DFT results

- tetragonal CaIBr (calcium bromide iodide) (space group I4/m): r2SCAN+rVV10 V/N 40 A^3/atom
- Zr5Nb3Cd2Al4 (space group Pmm2): r²SCAN V/N 19 A^3/atom